Q: What does PBEsol give for SrCaLaFe3O9 (P3m1) (remark: doubtful: the cell and its end members may not have kept one structure)?
A: The excess enthalpy over a mechanical mixture of P-3m1 Sr2LaFe3O9 and P-3m1 Ca2LaFe3O9 is 1.023 meV/atom.